First-principles data

Task: estimate the PET-OMat-S (machine-learned potential) result for Hf2N2S (space group Immm) (-3.6% uniaxial strain along [010]).
Answer: volume 16.5 Å³ per atom

Q: What does DFT-PBEsol give for rhombohedral ordered PbS0.25Se0.25Te0.5 (space group R-3m, rhombohedral) (remark: doubtful)?
A: The hole mass (harmonic mean over directions) is 0.105 m_e.

Q: What does vdW-DF-cx give for orthorhombic intermetallic MnFe2Pb3 (space group Cmmm, orthorhombic) (remark: doubtful: it includes the strain energy of another functional's geometry)?
A: The energy of formation is 0.38 eV per atom.

Task: estimate the DFT-PBEsol result for FeCo2Rh (space group I-4m2) (at 4 GPa).
Answer: density of states within about 0.2 eV of the Fermi level 1.597 states/eV per atom, mean Fermi velocity 2.278 10⁵ m/s, spin polarisation near the Fermi level 7.89 % and largest spin moment on one atom 2.393 μB

Task: estimate the DFT-r2SCAN result for tetragonal intermetallic CuAuSn (space group I4/mmm, tetragonal) (under uniaxial strain of +3% in the [110] direction).
Answer: lattice constant a 4.168 Å, lattice constant c 12.63 Å, density 11.49 g/cm³, mean distance to the nearest neighbour 2.683 Å, shortest distance from Au to its first shell of neighbours 2.654 Å and longest distance from Au to its first shell of neighbours 3.015 Å

Q: What does BEEF-vdW give for TlHCl2 (space group R-3m)?
A: The lowest optical phonon at the zone centre (negative if imaginary) is -153.2 cm⁻¹.

Task: estimate the DFT-r2SCAN result for Ga5PAsSb3 (space group R3m).
Answer: energy of formation -0.28 eV per atom

Task: estimate the SevenNet-0 (machine-learned potential) result for hexagonal rhodium antimonide Rh3Sb (space group P6_3/mmc, hexagonal).
Answer: elastic constant C11 254.0 GPa, elastic constant C12 163.2 GPa, elastic constant C13 145.4 GPa, elastic constant C33 207.6 GPa and elastic constant C44 -24.01 GPa